* tetragonal NbNiAl2 (I4/mmm): PBEsol cell volume per atom 14.2 Å³ per atom